1. elementary step (CH₃)₂NNH₂* → N(CH₃)₂* + NH₂* on Ir(111) at an F precoverage of 11.6 nm⁻², slab cell with a surface area of 1.03 nm²: optB88-vdW//rev-vdW-DF2 (remark: the same calculation in rev-vdW-DF2 missed its lab check on clean surfaces' barriers) activation barrier from the adsorbed reactant 0.80 eV, energy of the transition state less that on the clean surface, both relative to the gas -1.57 eV
2. AlH₂(N(CH₃)₂)(ads) → AlH(N(CH₃)₂)(ads) + H(ads) on RhAl(110) (Al/Rh-terminated): rev-vdW-DF2 (remark: this method missed its lab check) activation barrier from the adsorbed reactant 0.03 eV, energy of the transition state relative to the gas-phase reactant -3.16 eV
3. dissociation of adsorbed SiCl₂CH₃ into adsorbed SiClCH₃ and Cl on W(110): RPBE//rev-vdW-DF2 (remark: further bonds break past the saddle) activation barrier from the adsorbed reactant 0.14 eV
4. reaction Ti(CH3NCH2)(N(CH3)2)2(Cp)* → Ti(N(CH3)2)2(Cp)* + CH3NCH2* on Al-terminated γ-TiAl(110): rev-vdW-DF2 (remark: this method missed its lab check; the program warned about an electronic state) activation barrier from the adsorbed reactant 0.40 eV
5. Al(CH₃)₂* dissociation into Al(CH₃)* and CH₃* on Ru(101̄5): rev-vdW-DF2 (remark: this method missed its lab check) activation barrier from the adsorbed reactant 0.02 eV
6. dissociation of adsorbed BHBr₂ into adsorbed BHBr and Br on Mo(321): r2SCAN+rVV10//rev-vdW-DF2 (remark: the same calculation in rev-vdW-DF2 missed its lab check) activation barrier from the adsorbed reactant 0.02 eV, energy of the transition state relative to the gas-phase reactant -3.15 eV
7. SiClI₃_ads → SiClI₂_ads + I_ads on silicon-terminated CoSi₂(111): r2SCAN+rVV10//rev-vdW-DF2 (remark: the same calculation in rev-vdW-DF2 missed its lab check) activation barrier from the adsorbed reactant 0.40 eV, energy of the transition state relative to the gas-phase reactant -0.29 eV
8. the reaction RhCl(CO)2* → RhCl(CO)* + CO* on Rh(111) precovered with 6.0 O per nm², 1.01 nm² cell: optB88-vdW//rev-vdW-DF2 (remark: the same calculation in rev-vdW-DF2 missed its lab check on clean surfaces' barriers; the barrier may be too high, as the path starts above the reactants' lowest state) activation barrier from the adsorbed reactant 0.45 eV, energy of the transition state relative to the gas-phase reactant -2.17 eV, energy of the transition state less that on the clean surface, both relative to the gas 1.09 eV
9. SiFI₃* → SiI₃* + F* step on the Si-terminated PtSi(011) slab (axes b < a < c): optB88-vdW//rev-vdW-DF2 (remark: the same calculation in rev-vdW-DF2 missed its lab check; a pose with a barely broken bond is lower; the path may rise further; only an estimate, as no saddle converged; further bonds break past the saddle) activation barrier from the adsorbed reactant 0.18 eV
10. reaction CN* → C* + N* on Mo/N-terminated β-Mo2N(001): RPBE//rev-vdW-DF2 (remark: a lower path, on which other bonds change too, may exist) activation barrier from the adsorbed reactant 1.89 eV
11. reaction AlH(acac)* → Al(acac)* + H* on Al-terminated RuAl(100), acac: acetylacetonate: RPBE//rev-vdW-DF2 activation barrier from the adsorbed reactant 1.21 eV
12. surface decomposition of CH₃CH₂CH* to CH₃CH₂C* + H* on the Si termination of TiSi₂(111) in the C54 phase: optB88-vdW//rev-vdW-DF2 (remark: the same calculation in rev-vdW-DF2 missed its lab check) activation barrier from the adsorbed reactant 0.62 eV
13. breakup of surface-bound CH₂C(O)CHCCH into an adsorbed CH₂C(O)CHCC fragment and one hydrogen adatom on the scandium/silicon-terminated (010) face of ScSi (c the shortest axis, b the longest): rev-vdW-DF2 (remark: this method missed its lab check) activation barrier from the adsorbed reactant 1.10 eV
14. reaction AlH2(Cp)* → AlH(Cp)* + H* on Al-terminated Al3Ta(110): rev-vdW-DF2 (remark: this method missed its lab check; the top lies below the separated reactants or products) activation barrier from the adsorbed reactant 0.72 eV, energy of the transition state relative to the gas-phase reactant -1.78 eV
15. reaction Al(Me-amd)(CH3)2* → Al(CH3)2* + Me-amd* on Ni(111), Me-amd: N,N'-dimethylacetamidinate: optB88-vdW//rev-vdW-DF2 (remark: the same calculation in rev-vdW-DF2 missed its lab check) activation barrier from the adsorbed reactant 0.41 eV, energy of the transition state relative to the gas-phase reactant -1.49 eV
16. the reaction Al(C2H5)3Cl* → Al(C2H5)2Cl* + C2H5* on Al/Co-terminated CoAl(110): rev-vdW-DF2 (remark: this method missed its lab check; close to its periodic image, so may depend on the cell's size; the barrier may be too low, as DFT didn't follow the whole path) activation barrier from the adsorbed reactant 0.08 eV
17. reaction cyclo[CH(SiCl2)CHCHCHCH]* → cyclo[CH(SiCl)CHCHCHCH]* + Cl* on Si-terminated hexagonal MoSi2(10-11): r2SCAN+rVV10//rev-vdW-DF2 (remark: the same calculation in rev-vdW-DF2 missed its lab check) activation barrier from the adsorbed reactant 0.16 eV
18. dissociation of adsorbed CH₃C(N)NCH₂O into adsorbed CH₃C(N)NCHO and H on Cu(111): r2SCAN+rVV10//rev-vdW-DF2 (remark: the same calculation in rev-vdW-DF2 missed its lab check) activation barrier from the adsorbed reactant 0.79 eV
19. surface reaction CH₃CCHC(CH₂)O_ads → CH₃CCHCCH₂_ads + O_ads on CoSi(100), Co/Si termination: optB88-vdW//rev-vdW-DF2 (remark: the same calculation in rev-vdW-DF2 missed its lab check) activation barrier from the adsorbed reactant 0.91 eV
20. Ta(NH₃)Cl₅* → TaCl₅* + NH₃* on TaN(101̄1) (ε phase, N-term.): optB88-vdW//rev-vdW-DF2 (remark: the same calculation in rev-vdW-DF2 missed its lab check; the barrier may be far too high, as the path may not begin at the reactant's lowest pose; only an estimate, as no saddle converged) activation barrier from the adsorbed reactant 0.47 eV
21. the reaction Ir(cyclo[CCHCHCHCH])(CO)2* → Ir(CO)2* + cyclo[CCHCHCHCH]* on Al/Ir-terminated IrAl(110): RPBE//rev-vdW-DF2 activation barrier from the adsorbed reactant 0.88 eV
22. the reaction Ni(acac)2* → Ni(acac)* + acac* on Ni/Si-terminated NiSi(111) precovered with 1.3 acac per nm², 1.54 nm² cell, acac: acetylacetonate: rev-vdW-DF2 (remark: this method missed its lab check on clean surfaces' barriers; the saddle has no imaginary mode on a rigid slab; DFT didn't follow the whole path) activation barrier from the adsorbed reactant 0.21 eV, energy of the transition state relative to the gas-phase reactant -1.55 eV
23. the reaction SiI2N(CH3)2* → N(CH3)2* + SiI2* on Si-terminated NbSi2(10-12): RPBE//rev-vdW-DF2 activation barrier from the adsorbed reactant 0.53 eV
24. surface reaction SiH₂I* → SiHI* + H* on the Ni-terminated δ-Ni₂Si(100) surface (axes b < a < c): r2SCAN+rVV10//rev-vdW-DF2 (remark: the same calculation in rev-vdW-DF2 missed its lab check; a pose with a barely broken bond is lower) activation barrier from the adsorbed reactant 0.59 eV